DFT results

Al3As2Sb in Pmn21, (010) surface, 12.4 Å film | sX-LDA | electron affinity: 4.42 eV
PtSSe in P-3m1, sheet, 1 layer | r2SCAN+D3(BJ) (remark: doubtful) | electron affinity: 4.12 eV
HfSe2, sheet | DFT-r2SCAN | electron affinity: 4.90 eV
TlCdBr3(0 0 1) surface in Pnma, d_slab = 15.2 Å | DFT-HSE06 | electron affinity: 3.15 eV